Compound	Space group	Case	Method	Result	observed
NiAs-type MgSe	P6<sub>3</sub>/mmc, no. 194	-	r2SCAN+D3(BJ)	heat of formation -1.48 eV per atom	MgSe (phase not stated): formation enthalpy -65.2 kcal/mol (298 K)
monoclinic Sc<sub>2</sub>InGaO<sub>6</sub>	Cm, no. 8	+1.5% uniaxial strain along [010]	DFT (PBE)	cell volume per atom 12.7 Å3/atom	-
cubic Mg<sub>3</sub>GaAs	Pm-3m, no. 221	-	DFT (PBEsol)	incompressibility 39 GPa	-
Zn3SSeTe	Cm	-2.4% uniaxial strain along [010]	revPBE+D3(BJ)	strain energy E<sub>s</sub> 2.786 meV per atom; uniaxial stress σ (positive in tension) -1.627 GPa	-
SnF4	I4/mmm	+0.8% biaxial strain in the (001) plane	SCAN	m<sub>e</sub>* 0.57 mₑ	-
monoclinic Y<sub>6</sub>InGaN<sub>8</sub>	C2/m, no. 12	-	DFT-LDA	ρ 6.542 g cm⁻³; mean nearest-neighbour distance 2.335 angstrom; cell length a 21.50 angstrom; b 3.372 angstrom; lattice constant c 5.836 angstrom; ∠(a, c) of the conventional cell 95.13 deg	-
monoclinic Na<sub>4</sub>PbO<sub>3</sub>	Cc, no. 9	-	r2SCAN+D3(BJ)	calculated band gap 2.43 eV	-
Hf2SnO6	P-3m1	-	r2SCAN meta-GGA	heat of formation -3.00 eV per atom	-